When a gallium–nitrogen divacancy (VGa–VN) in wurtzite GaN [P6_3mc] (spin state with total moment 1 μB for defect charge -1 and 0 μB for defect charge -2) is calculated with HISS + one-dimensional multiphonon theory with HSE06 coupling (remark: such values missed their lab check badly, and real capture can be far faster), the direct multiphonon-emission cross section for conduction-band electron capture at room temperature, q = -1 is 2e-21 cm².